Computed values

We ran PET-OMat-S (machine-learned potential) on YCoH6 (R-3m) and found that its lowest q = 0 optical phonon frequency ν_opt (minus sign if imaginary) is 63.17 1/cm. We ran HSE on In3LiMn4Sn4 (I4mm) and found that its net spin moment is 1.4 μB per atom. We ran HSE06+D3 on krypton (Kr) (Pm-3n) (P = 1.5 GPa) and found that its mean atomic volume is 41 Å³ per atom. When GeNiPd (P4/nmm) is calculated with HSE12s, the calculated Eg is 0.0 eV. When MoRhZr2 (Fm-3m) is calculated with mBEEF, the calculated Eg is 0.0 eV. When NiZnGaAl (F-43m) is calculated with optB88-vdW, the formation energy per atom is 0.0 eV/atom. When metallic rhodium (Rh) (Fm-3m) is calculated with r²SCAN, the unit-cell parameter a is 3.805 Å, the theoretical density is 12.41 g/cm3, the mean nearest-neighbour distance is 2.690 Å and the minimum pair distance r_min around Rh sites is 2.690 Å. In the lab, it shows a = 3.8 Å (fcc, 298 K) and a density of 12.4 g/cm³ (fcc, 298 K). When Au2Cu (P-1) is calculated with GGA-PBEsol, the mean atomic volume is 15 Å³ per atom. We ran HSE on ordered In0.25Ga0.75P0.75Sb0.25 (R3m) and found that its mean atomic volume is 24 Å³ per atom. When AlScSe3TeZn (P1) is calculated with LDA, the formation energy per atom is -0.9 eV/atom. We ran r²SCAN on NbTa2W2 (I4mm) and found that its lowest q = 0 optical phonon frequency ν_opt (minus sign if imaginary) is 73.54 1/cm. We ran r2SCAN+rVV10 on MgRhScSn (F-43m) (remark: doubtful) and found that its average vF is 6.183 10⁵ m/s. We ran PET-OMAD-S (machine-learned potential) on NaRbTe (F-43m) and found that its polycrystalline P-wave velocity is 2.408 km s⁻¹, its shear sound speed (polycrystalline) is 0.878 km s⁻¹ and its Debye temperature ΘD from the average sound velocity is 85.49 K. We ran r²SCAN on FeNi10Pt (C2/m) (-0.8% strain applied along the [010] axis) and found that its net spin moment is 0.9 μB per atom. We ran GGA-PBEsol on Br6GaNb (R-3) and found that its Debye temperature ΘD from the average sound velocity is 147.8 K. When ordered Cd0.25Hg0.25Zn0.5S (R3m) is calculated with DD-RSH-CAM+SOC, the calculated minimum direct energy gap is 2.123 eV.